Formula, Symmetry, System, Theory, Result
Pd3In, Pmmn, -, HISS, density of states within about 0.4 eV of the Fermi level 0.254 states/eV per atom
In1 Mg1 Pd1 Ti1, "P4mm, #99", "Ge-for-In substitution, 1 in every 8 substituted", DFT (PBEsol), density of states within about 0.4 eV of the Fermi level 0.780 states/eV per atom
HfTa2Nb2C5, R-3m, "Zr substituting for Ta, 1 in 8", HSE12s, density of states within about 0.4 eV of the Fermi level 0.242 states/eV per atom
C2 N3 Ti4 V1, "R3m, #160", "Sn-for-Ti substitution (site 1 of 4), 1 in every 16 substituted", r2SCAN meta-GGA, density of states within about 0.4 eV of the Fermi level 0.382 states/eV per atom
SrLaSi3, Cmcm, "neutral La-on-Sr antisite, 30-atom cell", r2SCAN+SOC, density of states within about 0.4 eV of the Fermi level 0.527 states/eV per atom
Fe2 Ni9 Zn1, "P4/mmm, #123", "neutral missing Ni atom (site 1 of 4), 48-atom simulation cell", r2SCAN meta-GGA, density of states within about 0.4 eV of the Fermi level 0.614 states/eV per atom; spin polarisation near the Fermi level -50.61 %; net spin moment of the cell 45.73 μB; largest spin moment on one atom 3.157 μB
Al2 In1 Sc5, "I4/mcm, #140", -, r2SCAN+SOC, density of states within about 0.4 eV of the Fermi level 0.923 states/eV per atom
ordered Mg0.25Zn0.75Cu, "P4/mmm, #123", "neutral missing Zn atom (site 2 of 3), 32-atom simulation cell", DFT (PBEsol), density of states within about 0.4 eV of the Fermi level 0.268 states/eV per atom